Calculated properties

## H interstitial in low-density amorphous InGaZnO₄ (4.75 g/cm³), 168-atom supercell, sample 2, E_F at the CBM, referenced to ½H₂
r²SCAN results
remark: a learned potential made the glass; not checked against measurements
E_f at the most stable site (q = +1): -1.12 eV
minimum formation energy across sites in the -1 charge state, excluding non-hydride configurations at -1: 0.40 eV